Within r²SCAN, Cu3Au-type HfIr3 (remark: without LO-TO splitting) is found to have a maximum zone-center phonon frequency (no LO-TO splitting) of 175 cm-1.

Within r²SCAN, NaTl3Cu4Te2O12 (C2/m, monoclinic) is found to have a root-mean-square displacement of Na along one axis at 0 K of 0.066 Å, a root-mean-square displacement of Tl along one axis at 0 K of 0.048 Å, a root-mean-square displacement of Cu along one axis at 0 K of 0.043 Å, a root-mean-square displacement of Te along one axis at 0 K of 0.031 Å and a root-mean-square displacement of O along one axis at 0 K of 0.058 Å.

Within r²SCAN, MgZnPtO4 (Imma, orthorhombic) is found to have a mean longitudinal optical phonon energy of 55 meV.

Within r²SCAN, BaAsF5 (P-1, triclinic) is found to have a root-mean-square displacement of Ba along one axis at 298 K of 0.114 Å, a root-mean-square displacement of As along one axis at 298 K of 0.116 Å and a root-mean-square displacement of F along one axis at 298 K of 0.152 Å.

CuAlGeS4 (I-4) (at 300 K) was studied in r²SCAN, where its 50% thermal conductivity accumulation frequency at 100 nm grain size equals 57 cm-1 and its 90% thermal conductivity accumulation frequency at 100 nm grain size equals 88 cm-1.

In experiments on Al2O3 (phase not stated), the Debye temperature is 923 K (approximate). Al2O3 (Pbcn, orthorhombic) was studied in r²SCAN, where its upper limit of the phonon spectrum equals 901 cm-1, its highest zone-center longitudinal optical phonon frequency equals 901 cm-1, its mean vibrational frequency equals 494 cm-1, its Debye temperature from the mean lattice vibrational frequency equals 947 K, its widest phononic band gap equals 0 cm-1 and its zero-point vibrational energy (ZPVE) equals 91.8 meV atom⁻¹.

Within r²SCAN, Zr3O3N2 (Cmcm, orthorhombic) (at 300 K) is found to have a grain-interior phonon thermal conductivity parallel to a at 100 nm grain size of 8.6 W/m-K, a lattice thermal conductivity along the b axis within a single 100 nm grain of 6.1 W/m-K and a c-axis lattice thermal conductivity of a single 100 nm grain of 9.1 W/m-K.

Within r²SCAN, Ca4Bi6O13 (Amm2, orthorhombic) is found to have a hole Fröhlich coupling constant of 3.52, a hole polaron binding energy of 158 meV, a hole polaron effective mass of 3.0 m0 and a mean longitudinal optical phonon energy of 43 meV.

Within r²SCAN, Sr3As4 (Fdd2, orthorhombic) is found to have a Kurtz–Perry effective second-harmonic generation coefficient d_KP of 31.7 pm/V, a maximum SHG coefficient d for parallel pump and harmonic polarizations of 45.1 pm/V and a Miller δ of 0.048 pm/V.

Mobile electrons in Ca2Sb (I4/mmm, tetragonal) was studied in HSE06 + spin-orbit coupling, where its Seebeck coefficient (1e+18 cm⁻³ doping, 600 K) equals -240 uV/K, its Seebeck coefficient (1e+19 cm⁻³ doping, 600 K) equals -350 uV/K, its Seebeck coefficient (1e+20 cm⁻³ doping, 600 K) equals -195 uV/K and its Seebeck coefficient (1e+21 cm⁻³ doping, 600 K) equals -62 uV/K.

La4N2S3 (C2/c) (at 600 K) was studied in r²SCAN, where its 50% thermal conductivity accumulation frequency equals 39 cm-1 and its 90% thermal conductivity accumulation frequency equals 334 cm-1.

Within r²SCAN, MgSeO4 (Cmcm, orthorhombic) is found to have a Mg phonon band center of 297 cm-1, a Se phonon band center of 348 cm-1 and an O phonon band center of 475 cm-1.